Simulation summary

With (RPA+rSE)@PBEsol//r2SCAN+rVV10, we obtain for the reaction HF(g) → HF(surface, split or whole) on silanol-terminated alpha-quartz SiO₂ (0001) surface (9.7 geminal OH/nm²) after a HF uptake of 4.2 molecules/nm² (1.44 nm² cell) (remark: not checked against measurements; a rebuilt layer, which a real surface needn't reach) an average reaction energy from zero to this coverage of -0.74 eV.

With ωB97M-V/SMD//B3LYP-D4, we obtain for the aqueous cleavage of the Si-Si bond of SiH2(OH)-SiH2PH2 (a cluster model of phosphorus-doped silicon) by water (3 further explicit waters, in pure water, an alternative to the lowest path found, associative path) (remark: this method missed its lab check) an effective activation Gibbs energy at 25 °C (maximum rise above the lowest preceding minimum, reactants included) of 101.2 kJ mol⁻¹.

With transition-state theory on HSE06-D3(BJ)//r2SCAN+rVV10, we obtain for the reaction Hf(NMe2)4 → HfC8H24N4(H)* (in which the surface's O-H bond parts, with what it took from the surface in brackets; Hf(NMe2)4 = tetrakis(dimethylamido)hafnium) at a full inhibitor layer of hexafluoroacetylacetone (enol) (bound by Hhfac + OH* → C5HO2F6* + H2O; 2.5 per nm²) on amorphous HfO₂ with 6.7 OH per 100 Å² of surface (1.19 nm² cell, gas at 10 Pa) (remark: not checked against measurements; an unconfirmed saddle; one patch of a glass that a learned potential made; other bonds change too; the product can fall back, so it assumes a further step that takes 1 s; with estimated vibrations) a log10(r_net / s⁻¹) per site at 150 °C, competing reactions neglected of -22.8, a log10(r_net / s⁻¹) per site at 250 °C, competing reactions neglected of -22.4 and a log10(r_net / s⁻¹) per site at 350 °C, competing reactions neglected of -22.2.

Calculations on gaseous Rh(PF3)4 (name: tetrakis(trifluorophosphine)rhodium) with B2GP-PLYP-D3(BJ)//ωB97X-D3(BJ) (remark: not checked against measurements) yield a VIE of 8.27 eV, an adiabatic ionization energy of 6.95 eV, a vertical first electron affinity of 3.13 eV and an electron affinity (adiabatic) of 4.14 eV.

With hybrid DFT (HSE06), we obtain for an N vacancy with added O near the Si₃N₄/Si(001) interface (0.1 Å into the Si from interface 1) (remark: one site in one model; shallow levels aren't counted) a stable charge state at the Si VBM of 1 e and a q at EF = E_CBM of Si of 0.00 e.

Calculations on the ionizing electron–C₂F₅CN collision producing C₂F₅ + CN⁺ + 2e in the gas phase (parent molecule: pentafluoropropionitrile) with PBE0-D3(BJ)//ωB97X-D3(BJ) yield an Eth (thermochemical, 0 K) of 18.65 eV.

With r2SCAN on HSE06 geometries, we obtain for Si on N's site in wurtzite AlN (P63mc) (charge +2, spin 3/2, about C3v symmetry, nucleus: Al with 4 N at 1.85 to 1.94 Å and 1 Al at 2.61 Å, 4.6 Å from the atom with the most spin, mean of 3 alike) (remark: the sign means little, as η is near 1) a quadrupole coupling constant CQ(²⁷Al) of -7.81 MHz.

Calculations on the surface reaction CH₃C(C)(CH₃)NH₂_ads → CH₃C(C)CH₃_ads + NH₂_ads over Ni(111) with harmonic transition-state theory on r2SCAN+rVV10//rev-vdW-DF2 (remark: the same calculation in rev-vdW-DF2 missed its lab check on barriers) yield a log10(kf/s⁻¹) at 200 °C of 2.3, a log10(kf/s⁻¹) at 300 °C of 4.2, a log10(kf/s⁻¹) at 400 °C of 5.6 and a log₁₀(k_−1/s⁻¹), reverse step, per site with θ = 1 for each reacting adsorbate, T = 300 °C of 0.1.

Calculations on the second intermediate along the pathway by which HF breaks the Ge–Sn bond of GeF₃-SnH₃ (a cluster representing GeSn) in water (3 further explicit waters, etchant at 1 mol/L, associative path; at this point: adduct) with B3LYP-D4/C-PCM yield a length of the Ge–Sn bond to the leaving group of 2.630 Å, an internuclear separation R(Ge–O) of the new bond of 2.124 Å and a bond angle between the newly attached and departing groups of 177 °.

Calculations on the reaction Al(Me-amd)(CH3)2* → Al(Me-amd)(CH3)* + CH3* on Rh(111) (Me-amd: N,N'-dimethylacetamidinate) with optB88-vdW//rev-vdW-DF2 (remark: this method puts whole depositions too far uphill) yield a ΔE of reaction with adsorbates at infinite separation of -0.33 eV.

Calculations on an isolated pair of neutral Tc and Os atoms (lowest electronic state found, spin-unrestricted) with scalar-relativistic r2SCAN yield an expectation value of S² at a separation of 0.35 Å of 1.76, an expectation value of S² at a separation of 0.4 Å of 3.77, an expectation value of S² at a separation of 0.45 Å of 8.75, an expectation value of S² at a separation of 0.5 Å of 8.75, an expectation value of S² at a separation of 0.6 Å of 8.75 and an expectation value of S² at a separation of 0.7 Å of 8.75.

With PBE0-D3(BJ), we obtain for the gas-phase reaction InMe3(NHMe2) → InMe3 + HNMe2 an In-N bond distance to the departing ligand in the reactant complex of 2.414 Å, a Σ(Wiberg-Mayer bond orders) to the leaving ligand of 0.32, a relaxed bond stiffness (inverse compliance) of the bond being cleaved of 60 N/m, a Q_Bader(L), L = leaving ligand, reactant geometry of 0.10 e and an electronic dissociation energy to frozen fragments of 90 kJ mol⁻¹.